Calculated properties

compound; theory; remark; result
MoP2(111)/RbLaSe2(0001) stack; r2SCAN+rVV10; this method failed a lab check: work of separation; separation work 0.31 J/m2
ThOS(001)/WSe2(0001) stack; r2SCAN+rVV10; -; "separation work 0.31 J/m2; minimum distance across the interface d_min 3.62 Å; dipole-induced potential shift at the interface 0.04 eV"
P63/mmc LiO(0001) on Fm-3m Li2O(111); r2SCAN+rVV10; -; "separation work 1.11 J/m2; minimum distance across the interface d_min 1.85 Å; dipole-induced potential shift at the interface -0.67 eV"
Fm-3m Ir(111) on F-43m CdS(111)A; r2SCAN+rVV10; this method failed a lab check: work of separation; separation work 2.04 J/m2
Mo(110)/CuAl2(211) stack; r2SCAN+rVV10; -; "separation work 3.86 J/m2; minimum distance across the interface d_min 2.45 Å; contact potential difference 0.44 eV"
Pm-3m Sc3InN(111) on P-3m1 ZrS2(0001); r2SCAN+rVV10; this method failed a lab check: work of separation; separation work 1.87 J/m2
Zr3Al3C5(0001)/Cu3Sn(021) stack; r2SCAN+rVV10; -; "separation work 2.34 J/m2; minimum distance across the interface d_min 2.45 Å; contact potential difference -1.49 eV"
AgAuF4(112)/PbTi3O7(001) stack; r2SCAN+rVV10; -; "separation work 0.85 J/m2; minimum distance across the interface d_min 2.18 Å; dipole-induced potential shift at the interface 0.21 eV"
Pna21 ZnGeN2(010) on F-43m ZnSe(110); r2SCAN+rVV10; -; "separation work 0.86 J/m2; minimum distance across the interface d_min 2.00 Å; dipole-induced potential shift at the interface 0.03 eV"
Ti2O(01-11)/GaP(110) stack; r2SCAN+rVV10; this method failed a lab check: work of separation; separation work 2.06 J/m2
TiC(100)/cubic NbN(100) stack; r2SCAN+rVV10; -; "separation work 4.15 J/m2; minimum distance across the interface d_min 2.16 Å; contact potential difference 1.28 eV"
Ir(110)/InGaN2(100) [wurtzite (11-20)] stack; r2SCAN+rVV10; this method failed a lab check: work of separation; separation work 2.92 J/m2